4H-SiC, Be<sub>C</sub> center, 4H polytype, quasicubic carbon site, -2 charge state, defect density 1 × 10²⁰ cm⁻³, without phonon-electron scattering, orientational average by r²SCAN + T-matrix and Boltzmann transport (remark: this method missed its lab check on dopants that give free carriers; the defect's scattering is probably a little low; the change in the bonds probably reaches beyond the atoms calculated) → lattice thermal conductivity at 300 K with a boundary scattering length of 20 nm 25.5 W/(m K), lattice thermal conductivity at 300 K with a boundary scattering length of 100 nm 59.1 W/(m K), lattice thermal conductivity at 300 K with a boundary scattering length of 1000 nm 132 W/(m K)